Computed values

PET-MAD-S 1.6 (machine-learned potential) predicts that the (010) surface of InTiF5 in Imm2 (8.9 Å film) has a surface formation energy of 0.03 J m⁻².

PBEsol predicts that the (111) surface of L12 NbRh3 (8.9 Å film) has a surface formation energy of 2.67 J m⁻².